According to r2SCAN+rVV10, polar o-Hf0.5Zr0.5O2 co-doped with cation-site Al (6.25%) and anion-site F (3.12%) (stress-free, one quasi-random Hf15Zr15Al2O62F2 cell) (remark: not checked against measurements) has a one third of the trace of the optical dielectric tensor of 4.73.
According to ωB97M-V//ωB97X-D3(BJ), the gas-phase oxidative addition Ru(acac)2(CO) + CH3OH → RuH(CH3O)(acac)2(CO) (acac: acetylacetonate) (remark: this method missed its lab check on transition metals' reaction enthalpies; a species has a lower, rearranged form) has a ΔHr(T = 298 K) of 103.0 kJ/mol, a reaction Gibbs energy ΔrG at 100 °C and 1 bar of 168.7 kJ/mol, a reaction Gibbs energy ΔrG at 200 °C and 1 bar of 186.6 kJ/mol, a reaction Gibbs energy ΔrG at 300 °C and 1 bar of 204.2 kJ/mol and a reaction Gibbs energy ΔrG at 400 °C and 1 bar of 221.7 kJ/mol.
At the HSE06 + one-dimensional multiphonon theory level, V(Te) in ZnTe (net spin 1 μB at charge +1 and 0 μB at charge 0) (remark: one charge is never the lowest (negative U); one vibration describes it poorly; from an extrapolated curve; such values missed their lab check badly, and real capture can be far faster) shows a hole capture cross section by direct multiphonon emission at 300 K for the defect in charge state 0 of 4.3e-15 cm², a hole capture cross section by direct multiphonon emission at 150 K for the defect in charge state 0 of 2.4e-15 cm², a hole capture cross section by direct multiphonon emission at 450 K for the defect in charge state 0 of 4.6e-15 cm², a nonradiative hole capture coefficient at 300 K, direct multiphonon emission, for a centre initially in charge state 0 of 5.9e-08 cm³/s and an Ea(σp) near 300 K, q = 0 before capture of 0.01 eV.
According to r2SCAN, VN (Fm-3m) (in shear on (111) along [11-2], other stresses relaxed) (remark: in r2SCAN the structure is unstable, or nearly so, even before it's strained) has a relative change in shear-plane spacing at 21% shear strain of 5.4 %, a relative change in shear-plane spacing at 24.5% shear strain of 6.4 %, a relative change in shear-plane spacing at 28% shear strain of 7.5 %, a relative change in shear-plane spacing at 31.5% shear strain of 8.8 %, a relative change in shear-plane spacing at 35% shear strain of 10.2 % and a relative change in shear-plane spacing at 38.5% shear strain of 11.7 %.
At the collision-limit rate theory on ωB97M-V//ωB97X-D3(BJ) level, the gas-phase ligand-exchange reaction NiHCl + BH3 → NiH2 + BH2Cl (remark: not checked against measurements; no saddle was found, and the real rate may be far lower; a ground state's spin is unsure; the pair may be trapped as a complex) shows a log10 rate constant (upper bound, cm3 molecule-1 s-1, 100 °C, high-P limit) of -16.1, a log10 rate constant (upper bound, cm3 molecule-1 s-1, 200 °C, high-P limit) of -14.6, a log10 rate constant (upper bound, cm3 molecule-1 s-1, 300 °C, high-P limit) of -13.6 and a log10 rate constant (upper bound, cm3 molecule-1 s-1, 400 °C, high-P limit) of -12.9.
At the r2SCAN+rVV10 level, Ca-substituted Pbca HfO2 (3.12% of cation sites) carrying both compensating (1.56%) and uncompensated (3.12%) vacancies on the O sublattice (stress-free, one quasi-random Hf31CaO61 cell) (remark: not checked against measurements) shows an energy above the polar orthorhombic phase (Pca2_1) of -15.5 meV per formula unit.
According to r2SCAN with semicore states, an In atom (bonded to 5 O at 2.12 to 2.22 Å) (the higher in coupling of 2 such) in amorphous In-Ga oxide (In:Ga = 3:1) (defect-free, quenched sample 8) (remark: such values missed their lab check, which had only other elements; a learned potential made the glass) has a ¹¹⁵In C_Q of -141 MHz.
At the detailed balance with unit sticking on optB88-vdW//rev-vdW-DF2 level, Al(C2H5)I2 on the Al/Cu-terminated (101) facet of the θ phase of CuAl2 (remark: the same calculation in rev-vdW-DF2 missed its lab check on binding energies; some starts fell apart, so it may be short-lived) shows a log10 k_des (s⁻¹) at 200 °C of -1.8, a log10 k_des (s⁻¹) at 300 °C of 1.5 and a log10 k_des (s⁻¹) at 400 °C of 3.8.
At the r2SCAN+rVV10 level, ZB ZnO containing 8.33% lithium and 8.33% scandium (cation basis) (stress-free, one quasi-random Zn40Li4Sc4O48 cell) (remark: the same calculation in HSE06 missed its lab check) shows a computed electronic band gap (counting any defect levels) of 1.5 eV.
At the HSE06 level, the C(O)-Cl(O) complex in baddeleyite (ZrO2) (charge -2, spin 1/2, on the O site with 4 Zr at a mean 2.21 Å and the O site with 3 Zr at a mean 2.09 Å, about C1 symmetry, nucleus: Zr with 7 O at 2.02 to 2.31 Å, 3.27 Å from the atom with the most spin) (remark: not checked against measurements) shows a quadrupolar coupling constant of ⁹¹Zr of -20.0 MHz and an asymmetry of the EFG tensor of 0.87.
At the HSE06 ΔSCF on r2SCAN geometries level, the O atom (of those within 4 Å) whose 1s level changes most at an O vacancy (charge 0) in amorphous In-Ga-Zn oxide (In:Ga:Zn = 2:3:1) (remark: not checked against measurements; a learned potential made the glass; some sites may ionize in a larger cell; some sites include a lasting rearrangement of the glass) shows an O 1s core-level binding energy shift relative to the O average in the defect-free film, averaged over the 3 sites bonded to 3 In and 1 Zn of -0.46 eV, an O 1s core-level binding energy shift relative to the O average in the defect-free film, averaged over the 5 sites bonded to 1 In and 2 Ga of -0.20 eV and an O 1s core-level shift (CLS) averaged over the 4 sites with 1 In, 1 Ga and 1 Zn as bonded neighbours, referenced to the mean O binding energy in the defect-free film of -0.51 eV.
At the rev-vdW-DF2 level, CH2CHNCH2(ads) on Ni2Al3(10-11) with Al termination shows a nearest-neighbour C_ads–Al_surf distance of 2.06 angstrom, a nearest-neighbour N_ads–Al_surf distance of 2.00 angstrom, a largest C-H bond length inside the adsorbate of 1.10 angstrom, an intra-adsorbate C–C bond length of 1.44 angstrom and a largest C-N bond length inside the adsorbate of 1.47 angstrom.
According to optB88-vdW//rev-vdW-DF2, the reaction HCl* → Cl* + H* on Si-terminated Mo3Si(110) precovered with 11.8 O per nm² (1.35 nm² cell) (remark: the same calculation in rev-vdW-DF2 missed its lab check on clean surfaces' barriers; the layer has a lower arrangement that the search missed; the surface itself rearranges; the clean surface's value is doubtful) has a transition-state energy relative to that on the clean surface, both referenced to the gas phase of 0.62 eV.
At the r2SCAN level, an O atom (bonded to 1 In and 2 Ga; 2.53 Å from the defect) at an O vacancy holding two H (charge 0; as two H on metals; the missing O was bonded to 1 In, 1 Ga and 2 Zn; nearest metals Zn at 1.9 Å, Zn at 2.0 Å, In at 2.2 Å, Ga at 2.3 Å and Ga at 3.6 Å) in amorphous In-Ga-Zn-O (In:Ga:Zn = 1:4:1) (remark: such values missed their lab check; a learned potential made the glass; includes a lasting rearrangement of the glass) shows a ¹⁷O quadrupolar coupling constant C_Q of 4.81 MHz and an asymmetry ηQ of the quadrupole coupling tensor of 0.19.
At the rev-vdW-DF2//r2SCAN+rVV10 level, the reaction Al* + 3 F* + CH3COOH(g) → AlF2(CH3COO)(g) + HF(g) at the added Al atom (originally bonded to 5 F) on α-AlF3(01-12) with one extra AlF3 formula unit (1.92 nm² cell) (remark: r2SCAN+rVV10 missed its lab check on which materials etch) shows a total reaction energy per atom removed of 2.44 eV.
According to CCSD(T) with measured sublimation enthalpies and rev-vdW-DF2's formation energy of the solid, the reaction 1/2 [ScCl3]2(g) + 5/2 SiH3CH3(g) → ScSi(s) + 3/2 SiCl2(g) + 5/2 H2(g) + 5/2 CH4(g) has a heat of reaction at 298 K (ΔH) of 2.87 eV.